First-principles data

Within r2SCAN, InLi2SbSe4 (space group I-4m2, No. 119) (remark: doubtful: it includes the strain energy of another functional's geometry) is found to have an energy of mixing from LiInSe2 and LiSbSe2 in the I41/amd structure of 4.809 meV/atom.
Within r2SCAN, a neutral silicon-site vacancy in RuYSi (space group P4/nmm, No. 129) (simulation box of 24 atoms) is found to have a density of states within about 0.4 eV of the Fermi level of 0.698 states/eV per atom.
Within HSE06, FeNaO6I (space group P312, No. 149) is found to have a calculated band gap of 2.89 eV.
Mg substituting for Bi in BiGaO3 (space group Pmc21) (1 in 6) was studied in PBEsol, where its substitution energy equals -0.99 eV.